Simulation summary

tetragonal TiNbMo2 (P4/mmm, no. 123); r2SCAN; plasma energy: 7.84 eV; rms Fermi velocity ⟨v_F²⟩^(1/2): 5.29 ×10⁵ m/s; ρλ: 4.88 ×10⁻¹⁶ Ω m²; minimum unscreened plasma frequency: 7.72 eV; ħω_p (max): 8.07 eV; figure of merit ρλ along the optimal transport axis: 4.65 ×10⁻¹⁶ Ω m²
orthorhombic BaGa4Te7 (Pmn21, no. 31); r2SCAN+rVV10; electron effective mass along [100]: 0.15 m_0; m_e*[001]: 1.7 m_0; electron effective mass along [010]: 2.9 m_0
tetragonal La2Pt4In3Sn (P-4m2, no. 115); r2SCAN; crystallographic density D_x: 11 g/cm^3
rhombohedral NaTcF6 (R-3, no. 148); r2SCAN; net magnetic moment μ: 0.2 Bohr magnetons per atom